Computed values

NiCdSrK2S4 in Cm, monoclinic; DFT-PBEsol; avg. distance from Cd to its 4 NNs 2.501 Å; avg. distance from Ni to its 4 NNs 2.332 Å
ordered Sr0.5Ca0.5AuAs in Imm2, orthorhombic; DFT-HSE06; calculated E_gap 0.00 eV